Simulation summary

- MgAl2SiO6 in P-3m1: LDA (remark: doubtful: it includes the strain energy of another functional's geometry) ΔE_f -3.01 eV/atom
- SrNbPS2 in P4/mmm: RPA@r2SCAN ΔE_f -1.14 eV/atom
- CoGe2 in C2/m: PBEsol ΔE_f -0.20 eV/atom
- InGaTe3 in No. 194: MACE-MPA-0 (machine-learned potential) ΔE_f -0.14 eV/atom
- Bi5GeS4 in No. 87: r²SCAN ΔE_f -0.06 eV/atom
- Mg2NaAlTe4 in No. 121: MACE-MPA-0 (machine-learned potential) ΔE_f -0.79 eV/atom
- LiMgSc8Cd2Zn4 in P2/m: N12 (remark: doubtful: it includes the strain energy of another functional's geometry) ΔE_f -0.18 eV/atom
- La2PdPtIn2N2 in No. 11: PBEsol ΔE_f -0.80 eV/atom